CaLa2TiO6 in R3 by revPBE0+SOC → calculated band gap 5.99 eV
NaLuS2 in R-3m by WC → calculated band gap 2.16 eV
Sc6CoNi3Zn2 in I4mm, (001) plane strained biaxially by +1.6% by r2SCAN → calculated band gap 0.00 eV
AlGaSb2O8 in P2, (001) plane strained biaxially by +0.5% by HSE06 → calculated band gap 3.65 eV
RuRh3Pt4 in P4/mmm, keeping the RuRh3Al4 lattice by HSE06 → calculated band gap 0.00 eV
rock-salt RaSe by optB88-vdW → calculated band gap 2.20 eV
Cs2CdZrO4 in I-4 by HSE06 → calculated band gap 4.47 eV
Al3As2Sb in Imm2, (010) biaxial strain, ε∥ = +4.5%, ε⊥ = 0 by PBEsol+D3 → calculated band gap 0.83 eV
In5NP2As2 in R3m, P = 2 GPa by PBEsol → calculated band gap 0.00 eV
LaZn4 in I4/mmm, on the lattice of LaAu4 by HSE06 → calculated band gap 0.00 eV
SrHfPt2 in P4/mmm by LDA → calculated band gap 0.00 eV
Ag2HfCl6 in R-3 by AM05 → calculated band gap 2.93 eV
AgYPd2 in P4/mmm by r2SCAN → calculated band gap 0.00 eV
In5AsSb4 in R3m, keeping the Ga5AsSb4 lattice by HSEsol+SOC (remark: doubtful: the gap is so narrow that the bands may be crossed or inverted) → calculated band gap 0.08 eV
Ta3Ru2In3 in P-62m by HSE06 → calculated band gap 0.00 eV
La2Zn2GeSn in P-6m2 by HSE06 → calculated band gap 0.00 eV